With r2SCAN with HSE06 band edges, we obtain for La on Ba's site in BaSbO(BO3) (Pnma) a spectral width of the emission at T = 300 K (h⁺ capture, initial q = -1) of 0.59 eV.
With r2SCAN+U, we obtain for the (201) surface of BaGdFe2O5 (Pmma) (ending in half a plane of Ba over 2 O) a surface energy γ of 0.9 J/m^2.